{"formula": "Pt at the Σ13 symmetric tilt grain boundary of bcc Mo with boundary plane (510) and tilt axis [001]", "case": "solute on the Mo site 2.2 Å away from the interface plane, boundary area of 0.76 nm² per solute atom", "xc": "DFT (r2SCAN)", "remark": "this method missed its lab check", "segregation energy relative to a substitutional site in bulk Mo (negative = favorable segregation) [eV]": -0.87}